Calculated properties

interface-adjacent O interstitial in the Al2O3/GaN(0001) heterostructure, 2.2 Å into the GaN from interface 1, the Ga face, (0001), of GaN against Al2O3, bonded to 4 Ga at charge +2, bonded to 3 Ga at charge -2, Fermi level at the VBM of GaN, against O2 molecules
functional: HSE06 hybrid DFT
remark: one site in one model; includes a wider rearrangement of the stack; the defect moves or rebonds away from this site; not checked against measurements
E^f (q = +2): -1.53 eV

cyclo[C(O)CCCHCHCH] adsorbed on Ir(100)
functional: optB88-vdW//rev-vdW-DF2
remark: the same calculation in rev-vdW-DF2 missed its lab check
formation energy E_f with respect to gaseous H2O, CH4 and H2: 6.25 eV

interstitial O near the interface of SiO2 on Si(111), 0.5 Å into the Si from interface 2, bonded to 2 Si at charge 0, bonded to 2 Si at charge -2, Fermi level at the VBM of Si, against O2 molecules
functional: r2SCAN meta-GGA
remark: one site in one model; its depth differs with its charge; not checked against measurements
E^f (q = -2): 1.24 eV

O_i near the SiO2/4H-SiC interface on the polar c-plane faces, 2.2 Å into the 4H-SiC from interface 2, the C face, (000-1), of 4H-SiC against SiO2, bonded to 3 Si at charge +2, bonded to 1 C + 2 Si at charge -2, Fermi level at the VBM of 4H-SiC, against O2 molecules
functional: HISS
remark: one site in one model; includes a wider rearrangement of the stack; involves a charge that breaks a bond of the interface's own; the defect moves or rebonds away from this site; its depth differs with its charge; not checked against measurements
E^f (q = +1): -2.43 eV

Zn on Hf's site near the interface of amorphous HfO2 on amorphous InGa3Zn2O8, 2.5 Å into the amorphous HfO2 from interface 2, at a site bonded to 6 O, Fermi level at the VBM of amorphous InGa3Zn2O8, against hcp Zn and hcp Hf
functional: HSE06 hybrid DFT
remark: one site in one model; includes a wider rearrangement of the stack; a hybrid's energy for a metal is a doubtful reference; not checked against measurements
E^f (q = +3): 4.52 eV
E^f (q = +2): 5.48 eV
E^f (q = +1): 7.19 eV

O_i near the a-La2O3/a-SiO2 interface, 4.8 Å into the amorphous SiO2 from interface 2, bonded to 1 O + 1 Si at charge 0, bonded to 2 Si at charge -2, Fermi level at the VBM of amorphous La2O3, against O2 molecules
functional: r2SCAN meta-GGA
remark: one site in one model; not checked against measurements
E^f (q = 0): 1.40 eV
E^f (q = -1): 2.27 eV

interstitial H near the SiO2/Al0.25Ga0.75N interfaces on both polar faces, 3.4 Å into the Al0.25Ga0.75N from interface 1, the metal face, (0001), of Al0.25Ga0.75N against SiO2, bonded to 1 N at charge +1, bonded to 2 Al + 1 Ga at charge -1, Fermi level at the VBM of Al0.25Ga0.75N, against H2 molecules
functional: r2SCAN meta-GGA
remark: one site in one model; the H stays a proton, with its electrons on the stack's own atoms; not checked against measurements
E^f (q = 0): 2.56 eV

AlH(CH3) adsorbed on Al-terminated RuAl(100) precovered with 1.9 dmbd per nm², 1.61 nm² cell, dmbd: 2,3-dimethylbutadiene
functional: r2SCAN+rVV10//rev-vdW-DF2
remark: the same calculation in rev-vdW-DF2 missed its lab check on clean surfaces; the program warned about an electronic state
energy of formation from Al(s) and CH4(g): -0.23 eV